orthorhombic PdZrSi [#62] was studied in r²SCAN, where its colour CIELAB (L*) equals 76, its colour CIELAB (a*) equals 3, its colour CIELAB (b*) equals 2 and its colour CIELAB (C*) equals 3.

tetragonal In5HfSc4 [#123] was studied in r²SCAN, where its colour CIELAB (L*) equals 74, its colour CIELAB (a*) equals 0.00, its colour CIELAB (b*) equals -1 and its colour CIELAB (C*) equals 1.

Sc2CoNiAl [Imm2] was studied in r²SCAN, where its colour CIELAB (L*) equals 80, its colour CIELAB (a*) equals -2, its colour CIELAB (b*) equals 4 and its colour CIELAB (C*) equals 5.

cubic Fe4VZr [#216] was studied in r²SCAN, where its colour CIELAB (L*) equals 83, its colour CIELAB (a*) equals -3, its colour CIELAB (b*) equals 8 and its colour CIELAB (C*) equals 9.

rhombohedral SnLa8Sb3Te4 [#166] was studied in r2SCAN+rVV10, where its colour CIELAB (L*) equals 64, its colour CIELAB (a*) equals -3, its colour CIELAB (b*) equals 1 and its colour CIELAB (C*) equals 3.

hexagonal AlGaNb4C2 [#187] was studied in r²SCAN, where its colour CIELAB (L*) equals 74, its colour CIELAB (a*) equals 1, its colour CIELAB (b*) equals 0.00 and its colour CIELAB (C*) equals 1.

Within r²SCAN, monoclinic Mg7Sr3Ge4 [#12] is found to have a colour CIELAB (L*) of 77, a colour CIELAB (a*) of 1, a colour CIELAB (b*) of -2 and a colour CIELAB (C*) of 2.

tetragonal Ir3Si [#140] was studied in r²SCAN, where its colour CIELAB (L*) equals 80, its colour CIELAB (a*) equals 3, its colour CIELAB (b*) equals -2 and its colour CIELAB (C*) equals 3.

tetragonal AlZn4Rh5 [#123] was studied in r²SCAN, where its colour CIELAB (L*) equals 75, its colour CIELAB (a*) equals 0.00, its colour CIELAB (b*) equals -1 and its colour CIELAB (C*) equals 1.

Sr2RhPd3Sb4 [P-4m2] was studied in r²SCAN, where its colour CIELAB (L*) equals 74, its colour CIELAB (a*) equals 6, its colour CIELAB (b*) equals 19 and its colour CIELAB (C*) equals 20.

Within r²SCAN, tetragonal Pd5NbAs [#123] is found to have a colour CIELAB (L*) of 80, a colour CIELAB (a*) of 3, a colour CIELAB (b*) of 1 and a colour CIELAB (C*) of 3.

tetragonal AlInAu2Sr [#129] was studied in r²SCAN, where its colour CIELAB (L*) equals 89, its colour CIELAB (a*) equals -3, its colour CIELAB (b*) equals 6 and its colour CIELAB (C*) equals 7.